Computed values

We ran HSE06 on SnCa<sub>2</sub>GeS<sub>4</sub> (P2/m) (on the lattice of Ca2SnGeSe4) (remark: without LO-TO splitting) and found that its highest zone-center phonon is 235 cm⁻¹. When Ta<sub>2</sub>Si (I4/mcm) (+3% biaxial strain in the (001) plane) is calculated with vdW-DF3-opt2 (remark: without LO-TO splitting), the highest zone-center phonon is 454 cm⁻¹. We ran PET-OMat-S (machine-learned potential) on ordered Mg<sub>0.5</sub>Cd<sub>1.5</sub>Pd (P6/mmm) (on the lattice of MgPd2Zn3) (remark: without LO-TO splitting) and found that its highest zone-center phonon is 359 cm⁻¹. We ran r²SCAN on ZnRh<sub>2</sub>CaSi (I4mm) (at 5 GPa) (remark: without LO-TO splitting) and found that its highest zone-center phonon is 402 cm⁻¹. When Pb3Sc4O9 (R-3) is calculated with HSE06 (remark: without LO-TO splitting), the highest zone-center phonon is 743 cm⁻¹. We ran PBEsol on In3Ga2As2Bi3 (R3m) (remark: without LO-TO splitting) and found that its highest zone-center phonon is 228 cm⁻¹. When ZnCu<sub>2</sub>Cl<sub>4</sub> (P-42m) is calculated with r²SCAN (remark: without LO-TO splitting), the highest zone-center phonon is 284 cm⁻¹. We ran HSE12s on ZrY<sub>2</sub>N<sub>3</sub> (P-3m1) (at 16 GPa) (remark: without LO-TO splitting) and found that its highest zone-center phonon is 577 cm⁻¹.